First-principles data

Compound	Space group	System	Functional	Remark	Result
Zr4AgGa	I422	-2.4% uniaxial strain along [100], other dimensions held	mBEEF	-	calculated energy band gap 0.00 eV
tetragonal MoIr2Ga	P4/mmm, #123	-	PBEsol+DMFT	-	largest local d moment surviving at long times in the paramagnet 0.103 Bohr magnetons; maximum instantaneous local moment of a d shell 1.760 Bohr magnetons; mass enhancement factor 1.071
tetragonal BaGaAlSe4	P4/nbm, #125	-	PBEsol	-	Debye temperature from elastic constants 206.2 K
orthorhombic CaPb2Te3	Immm, #71	-	LDA	-	calculated minimum direct band gap 1.274 eV
cubic Ca3AlO	Pm-3m, #221	-0.5% uniaxial strain along [110]	HSE03	doubtful: the k-mesh, or the interpolation on it, may be too coarse; without LO-TO splitting	maximum zone-center phonon frequency (no LO-TO splitting) 284 cm^-1
rhombohedral LaAl4AgS8	R3m, #160	-	r2SCAN	-	formation energy per atom -1.34 eV atom⁻¹
BeTe	P42/mnm	-1% uniaxial strain along [110]	r2SCAN	-	mean transverse strain ε_trans 0.298 %
monoclinic AgPbAlTe3	Cm, #8	-	r2SCAN	without LO-TO splitting	maximum zone-center phonon frequency (no LO-TO splitting) 317 cm^-1